Formula  Theory  Remark  Result  measured
Ti (0001) on top of CuAl (001)  r2SCAN+rVV10  -  work of separation 3.62 J/m^2; shortest distance across the interface 2.59 Å; Φ(Ti) − Φ(CuAl) 0.61 eV  -
Pt/β-Ga<sub>2</sub>O<sub>3</sub> (100) interface  r2SCAN with HSE06 band edges  this method failed its lab check  Schottky barrier height for electrons 1.11 eV; Schottky barrier height for holes 3.07 eV  Pt on Ga2O3 (β): Schottky barrier for electrons 1.04 eV (single crystal, (-201) face, 298 K, Pt/Au contact on bulk substrate, ideality factor 1.28, current-voltage)